## Al8C3N4 (R-3m)
DFT-LDA results
density of states within about 0.4 eV of the Fermi energy: 0.084 states/eV per atom

## trigonal La$_3$Cu$_8$Zn intermetallic (P3m1), neutral V$_{\mathrm{Cu}}$ (next to 6 Cu, 5 La and 1 Zn), supercell of 36 atoms
HSE06 hybrid DFT results
density of states within about 0.4 eV of the Fermi energy: 0.444 states/eV per atom

## tetragonal Nb$_3$Mo intermetallic (P4/mmm)
HSE12 results
density of states within about 0.4 eV of the Fermi energy: 0.911 states/eV per atom

## trigonal Sr$_2$Au$_3$Ga$_6$ intermetallic (P31m)
r2SCAN meta-GGA results
density of states within about 0.4 eV of the Fermi energy: 0.390 states/eV per atom

## trigonal zirconium titanium niobium nitride (Zr$_2$TiNb$_3$N$_6$) (P3m1), neutral V$_{\mathrm{Zr}}$ (site 1 of 2), supercell of 48 atoms
DFT (PBEsol) results
density of states within about 0.4 eV of the Fermi energy: 0.365 states/eV per atom

## rhombohedral ruthenium manganese sulfide (RuMn$_3$S$_6$) (R-3), Ni$_{\mathrm{Mn}}$ (site 1 of 2), 1 of 9 replaced
HSE06 hybrid DFT results
remark: not the ground state
density of states within about 0.4 eV of the Fermi energy: 0.274 states/eV per atom
spin polarisation near the Fermi level: 98.54 %
net spin magnetization integrated over the cell: 30 μB
maximum site-projected spin moment: 4.116 μB

## orthorhombic BaSr$_3$Au$_6$ intermetallic (Amm2)
DFT-LDA results
density of states within about 0.4 eV of the Fermi energy: 0.423 states/eV per atom

## IrPt7 (Fm-3m), neutral Pt-on-Ir antisite, 32-atom cell
r²SCAN+SOC results
density of states within about 0.4 eV of the Fermi energy: 1.353 states/eV per atom